First-principles data

Cs2RbCu2Br6 (P-1)
functional: r2SCAN+U+rVV10
n(Cs 5p) per atom summed over filled states: 6.0
Cs 5p-band center vs. VBM (occupied states): -7.36 eV
n(Rb 4p) per atom summed over filled states: 6.0
Rb 4p-band center vs. VBM (occupied states): -10.04 eV
n(Cu 3d) per atom summed over filled states: 9.7
Cu 3d-band center vs. VBM (occupied states): -2.45 eV

Tl3Bi2PuSe6 (C2/m)
functional: r2SCAN+rVV10
n(Tl 6s) per atom summed over filled states: 1.9
Tl 6s-band center vs. VBM (occupied states): -4.78 eV
n(Tl 6p) per atom summed over filled states: 1.0
n(Bi 6s) per atom summed over filled states: 2.0
Bi 6s-band center vs. VBM (occupied states): -10.47 eV
n(Bi 6p) per atom summed over filled states: 2.2

Ni3Mn2V(PO4)6 (P1)
functional: r2SCAN+U
n(P 3p) per atom summed over filled states: 1.0
P 3p-band center vs. VBM (occupied states): -5.51 eV
n(O 2p) per atom summed over filled states: 5.0
O 2p-band center vs. VBM (occupied states): -3.46 eV

RbK2CrF8 (P2/m)
functional: r2SCAN+U
n(Rb 4p) per atom summed over filled states: 6.0
Rb 4p-band center vs. VBM (occupied states): -8.13 eV
n(K 3p) per atom summed over filled states: 6.0
K 3p-band center vs. VBM (occupied states): -10.27 eV
n(Cr 3d) per atom summed over filled states: 3.7
Cr 3d-band center vs. VBM (occupied states): -3.22 eV

BaAg2AsS4 (I222)
functional: r2SCAN+rVV10
n(Ag 4d) per atom summed over filled states: 9.8
Ag 4d-band center vs. VBM (occupied states): -4.28 eV
n(Ba 5p) per atom summed over filled states: 6.0
Ba 5p-band center vs. VBM (occupied states): -13.39 eV
n(As 4s) per atom summed over filled states: 1.7
As 4s-band center vs. VBM (occupied states): -12.00 eV

Zr5TiNi6 (C2/m)
functional: DFT-r2SCAN
n(Zr 4d) per atom summed over filled states: 3.1
Zr 4d-band center vs. EF (occupied states): -2.36 eV
n(Ti 3d) per atom summed over filled states: 3.0
Ti 3d-band center vs. EF (occupied states): -2.53 eV
n(Ni 3d) per atom summed over filled states: 8.8
Ni 3d-band center vs. EF (occupied states): -2.54 eV

K6Co3Cl14 (P1)
functional: r2SCAN+U+rVV10
n(K 3p) per atom summed over filled states: 6.0
K 3p-band center vs. VBM (occupied states): -11.58 eV
n(Co 3d) per atom summed over filled states: 7.0
Co 3d-band center vs. VBM (occupied states): -4.16 eV
n(Cl 3p) per atom summed over filled states: 5.6
Cl 3p-band center vs. VBM (occupied states): -1.77 eV

Co3CrS4 (Cm)
functional: DFT-r2SCAN
n(Co 3d) per atom summed over filled states: 7.6
Co 3d-band center vs. VBM (occupied states): -2.52 eV
n(Cr 3d) per atom summed over filled states: 5.2
Cr 3d-band center vs. VBM (occupied states): -2.77 eV
n(S 3p) per atom summed over filled states: 4.6
S 3p-band center vs. VBM (occupied states): -4.43 eV

RbTeF6 (R-3m)
functional: DFT-r2SCAN
n(Rb 4p) per atom summed over filled states: 6.0
Rb 4p-band center vs. VBM (occupied states): -9.46 eV
n(Te 5s) per atom summed over filled states: 1.3
Te 5s-band center vs. VBM (occupied states): -9.32 eV
n(Te 5p) per atom summed over filled states: 1.2
Te 5p-band center vs. VBM (occupied states): -7.45 eV

Ba5Ge2As (I4/mcm)
functional: DFT-r2SCAN
n(Ba 5p) per atom summed over filled states: 6.0
Ba 5p-band center vs. VBM (occupied states): -14.33 eV
n(Ge 4s) per atom summed over filled states: 1.7
Ge 4s-band center vs. VBM (occupied states): -7.63 eV
n(Ge 4p) per atom summed over filled states: 4.0
Ge 4p-band center vs. VBM (occupied states): -1.45 eV

LiCeEuSe3 (Cmcm)
functional: r2SCAN+rVV10
n(Se 4p) per atom summed over filled states: 4.7
Se 4p-band center vs. VBM (occupied states): -3.28 eV

La6ReCl10 (P1)
functional: r2SCAN+rVV10
n(Cl 3p) per atom summed over filled states: 5.4
Cl 3p-band center vs. VBM (occupied states): -5.57 eV

NaMoO2 (P2/c)
functional: r2SCAN+U
n(Mo 4d) per atom summed over filled states: 4.1
Mo 4d-band center vs. VBM (occupied states): -2.91 eV
n(O 2p) per atom summed over filled states: 5.1
O 2p-band center vs. VBM (occupied states): -3.85 eV

Ca8N5 (F-43m)
functional: DFT-r2SCAN
n(N 2p) per atom summed over filled states: 4.8
N 2p-band center vs. VBM (occupied states): -0.94 eV

Pu2(CN2)N2 (P-3m1)
functional: DFT-r2SCAN
n(N 2p) per atom summed over filled states: 3.8
N 2p-band center vs. VBM (occupied states): -3.63 eV

Na3Ce2MnS6 (C2/m)
functional: DFT-r2SCAN
n(Ce 5d) per atom summed over filled states: 2.0
n(Ce 4f) per atom summed over filled states: 1.1
Ce 4f-band center vs. EF (occupied states): -0.92 eV
n(Mn 3d) per atom summed over filled states: 5.3
Mn 3d-band center vs. EF (occupied states): -3.09 eV
n(S 3p) per atom summed over filled states: 4.9